Calculated properties

At the r²SCAN level, ZnNi₈Sc₃ (R3m) shows a CIELAB lightness of 81, a color coordinate a* of 4, a CIELAB b* of 5 and a CIELAB chroma of 6.